tetragonal Li₂Au₃ [P4/m] by DFT-LDA → theoretical energy band gap 0.00 eV